First-principles data

formula & symmetry & case & functional & remark & result \\
\hline
free-standing HfO$_2$ slab (parent phase: antipolar orthorhombic Pbca, orientation: (100), cation layers: 6) & - & indexed with a = 10.0 Å, b = 5.2 Å, c = 5.0 Å, coverage of 2 HF per 26 Å² on each surface & one-shot HSE06 on r²SCAN+rVV10 orbitals and geometries & not checked against measurements; sensitive to the arrangement of H; the k-mesh can miss a band edge & E$_{vac}$ − E$_{VBM}$ averaged over both surfaces 8.89 eV; average electron affinity (EA) of the top and bottom surfaces 2.56 eV; computed band gap (counting any surface states) 6.33 eV \\
single gas-phase pair of neutral Fe and Sb atoms & - & zero of energy at infinitely separated atoms, lowest electronic state obtained & scalar-relativistic ωB97M-V & not checked against measurements & interaction energy at a separation of 0.3 Å 8351.4 eV; interaction energy at a separation of 0.35 Å 5638.5 eV; interaction energy at a separation of 0.4 Å 3942.4 eV; interaction energy at a separation of 0.45 Å 2849.2 eV; interaction energy at a separation of 0.5 Å 2064.2 eV; interaction energy at a separation of 0.6 Å 1100.0 eV \\
Zr$_4$Al$_3$ & P6/mmm, no. 191 & - & LAK & not checked against measurements & total Fermi surface area, summed over both spins 16.6 Å⁻²; average Fermi velocity 5.68 ×10⁵ m/s; Fermi-level DOS per atom 0.402 states/(eV atom) \\
intermediate in the gas-phase formation of Ni(CH$_3$)Cl and Al(CH$_3$)$_2$Cl from NiCl$_2$ and Al(CH$_3$)$_3$ via ligand exchange & - & spin triplet, original bonds retained alongside the new ones & PBE0-D3(BJ)//ωB97X-D3(BJ) (ωB97X-V for some structures) & not checked against measurements & 298 K enthalpy referenced to the isolated reactants -145.8 kJ/mol \\